- Ba3Nb2Mo2O12 (barium niobium molybdenum oxide) (space group Fdd2): DFT-r2SCAN shear modulus of elasticity 106 GPa, Young's modulus E 263 GPa